Calculated properties

1. the reaction ScI* → Sc* + I* on Sc/Si-terminated ScSi(010) (axes c < a < b): rev-vdW-DF2 Sc-I distance in the transition state (breaking bond) 5.54 Å, magnitude of the transition state's imaginary frequency (rigid slab) 12 cm-1, net Bader charge on the adsorbate in the transition state -0.41 e, zero-point correction to the forward barrier -0.01 eV
2. fluorinated α-Al2O3(1-102), with 8.2 terminal F and 8.2 bridging F per nm², etch step *AlF3 + *O + HF(g) + HF(g) → *AlF3-F + *O-H + HF(g), where F is shared with Al (HF splitting its H-F bond over AlF3 and O, with a second HF as the proton's relay), cell area 1.22 nm²: r2SCAN+rVV10 (remark: the surface is metastable, as it has a lower form) zero-point correction to the reaction energy (from the separated reactants to the separated products) 0.15 eV
3. 4H-SiC(11-20), clean before adsorbing 7.5 S nm⁻², reaction H2S(g) → S(surface) + H2(g), cell area 1.07 nm²: r2SCAN+rVV10 (remark: this method missed its lab check on metals) mean reaction energy (from zero up to this coverage) -1.37 eV
4. bare m-HfO2(-111) surface, F atom (in F4W; bonded to W, and to Hf of the surface; F-W 2.02 Å, F-surface Hf 2.17 Å) of the adsorbed product of the step WF5* → WF4* + F* (earlier: WF6 dissociates at its bond to F), at a coverage of 0.76/nm²: r2SCAN ΔSCF on r2SCAN+rVV10 geometries (remark: its lab check passed, but had no case like this; the product may have lower forms) core-level F 1s binding energy (from the vacuum level of the adsorbate-free surface, calibrated to one measured line) 690.89 eV
5. a-InGaZnO4 (6.9 OH/nm²), band of the antisymmetric Si-O stretch of O bonded to Ga and Si (mixed with the Ga-O stretch of O bonded to Ga and Si; one mode per cell) at the reacting site after the step O-H* + O-SiH2(NHtBu)* → (O)2SiH2* + tBuNH2 (earlier: SiH2(NHtBu)2 binds at O-H and loses NHtBu as tBuNH2), simulation cell of 1.2 nm²: rev-vdW-DF2 (remark: not checked against measurements; one small patch, and a learned potential made the glass; the product may have lower forms) infrared intensity (per cell, field normal to the surface) 0.0 km/mol
6. rearranged configuration of F- and NH-bearing amorphous Si3N4, one impact of a neutral 35 eV Ar atom, 0° incidence, aimed 0.1 Å from the midpoint of the widest opening between the uppermost atoms, line of flight 0.24 Å from a H atom lying 1.7 Å beneath the top and 0.37 Å from a N atom lying 2.5 Å beneath the top, T_slab = 0 K, at the force maximum on the projectile: PBEsol on r2SCAN geometries (remark: not checked against measurements; one trajectory, not a mean; a learned potential made the glass) potential energy (relative to the slab at rest and the projectile far away) 10.34 eV
7. the reaction AlH(CH3)2* → Al(CH3)2* + H* on Al-terminated Al3Ta(110) precovered with 3.6 N(CH3)2 per nm², 1.4 nm² cell: harmonic transition-state theory on optB88-vdW//rev-vdW-DF2 (remark: the same calculation in rev-vdW-DF2 missed its lab check on clean surfaces' barriers) log10 of the forward rate constant in s⁻¹ (200 °C) 8.5, log10 of the forward rate constant in s⁻¹ (300 °C) 9.4, log10 of the forward rate constant in s⁻¹ (400 °C) 10.0, log10 of the reaction probability per collision from the gas (300 °C, if the layer doesn't block it) -1.9
8. hydroxyl-covered hexagonal La2O3(0001) bearing 10.0 OH groups per square nanometer, C atom (in C9H24HfN3; bonded to 2 H, N and C; one of 3 alike) of the adsorbed product of the step O-H* + Hf(NEtMe)4 → O-Hf(NEtMe)3* + HNEtMe, at a coverage of 0.83/nm²: r2SCAN ΔSCF on r2SCAN+rVV10 geometries (remark: not checked against measurements; one of several forms of this termination; the surface is metastable, as it has a lower form; the product may have lower forms; a little less sure, as it converged slowly) core-level C 1s binding-energy shift (relative to C bonded to 2 H, N and C in gaseous Hf(NEtMe)4) -1.41 eV, final-state (screening) part of the C 1s shift (relative to C bonded to 2 H, N and C in gaseous Hf(NEtMe)4) -0.95 eV
9. solid Bi(C10H21O)3 (C10H21O has SMILES CC(C)C([O-])(C(C)C)C(C)C), molecular solid, P21/c, 4 f.u. per primitive cell: PBE0-D4//rev-vdW-DF2 (remark: the same calculation in rev-vdW-DF2 missed its lab check on differences between like compounds) static sublimation energy (no vibrations) 136.5 kJ/mol, sublimation enthalpy at 298 K (estimated as the static energy minus 2RT) 131.6 kJ/mol, D4 dispersion part of the static sublimation energy 163.6 kJ/mol
10. exchange reaction WOF4(g) + AlI3(g) → WOF3I(g) + AlFI2(g): ωB97X-D3(BJ) W-F distance (reacting bond in the first reactant) 1.85 Å, W-F Mayer bond order (reacting bond in the first reactant) 1.02, Hirshfeld charge on the W in the first reactant 1.01 e, Al-I distance (reacting bond in the second reactant) 2.43 Å, Al-I Mayer bond order (reacting bond in the second reactant) 1.29, Hirshfeld charge on the Al in the second reactant 0.35 e
11. scission of the In-O linkage in In(OH)2(H2O)-OSn(OH)3, a cluster model for an oxide containing In, Ga, Zn or Sn such as IGZO or ITO, by HCl in water, via initial addition of the incoming ligand to the metal, 1 M etchant as a preformed complex, 3 added explicit waters: r2SCAN-D4/SMD//B3LYP-D4 (remark: this method missed its lab check; the change with temperature is unreliable; the metal has fewer neighbors than in many solids, so may react far more easily than its film; the metal may hold too few waters; ωB97M-V's barriers on metals are below measured ones; forms with a further bridge, which can be much lower, were left out) log10 of the Eyring rate per bond in s⁻¹ (80 °C, 1 mol/L of preassociated etchant) 6.1
12. substrate-free ZrO2 film 6 cation layers thick, cut parallel to the (-111) plane of the monoclinic P21/c crystal, adsorbate-free, 2 Ga substituted for Zr and 1 O removed per 44 Å² cell, Ga at the film center: one-shot HSE06 on r2SCAN+rVV10 orbitals and geometries (remark: not checked against measurements) solution energy (taking up β-Ga2O3 and giving off monoclinic ZrO2) 1.251 eV per Ga
13. clean Ru(0001), band of the N-H stretch of NH bonded to three Ru (one mode per cell) at the reacting site after the step NH2* → NH* + H* (earlier: NH2 is adsorbed alone), simulation cell of 1.0 nm²: rev-vdW-DF2 (remark: not checked against measurements; the product may have lower forms) infrared intensity (per cell, field normal to the surface) 21 km/mol
14. ligand-loss step in which adsorbed Al(N(CH3)2)(Cp) sheds its Cp ring, which stays adsorbed, leaving Al(N(CH3)2)*, on the NiAl(100) surface terminated by Al: rev-vdW-DF2 (remark: this method missed its lab check; an adsorbate's ring lies on the surface, and has nearly left its metal; the saddle is mainly another motion than the bond's breaking) activation barrier from the adsorbed reactant 1.05 eV
15. a 3-atom Ag cluster on Rh(111), lowest flat-lying form: PBEsol shortest Ag-Ag distance within the cluster 2.80 Å, shortest distance to a surface Rh atom 2.70 Å, net Bader charge on the cluster 0.21 e, net Hirshfeld spin moment on the cluster 0.0 μB, adhesion energy against the free cluster frozen in this shape (positive if bound) 6.00 eV
16. tungsten mononitride (WN) (Pm-3m, No. 221), S at a vacancy trap on the N sublattice: PBEsol on rescaled r2SCAN geometries (remark: not checked against measurements; the lowest interstitial has a host atom off its site, which may take a high barrier to reach; in the undisturbed crystal it would dissolve less, bind to vacancies more strongly and perhaps move faster) log10 of the vacancies per host atom needed to trap half of the S (100 °C) -46.7, log10 of the vacancies per host atom needed to trap half of the S (400 °C) -25.8, log10 of the vacancies per host atom needed to trap half of the S (800 °C) -16.0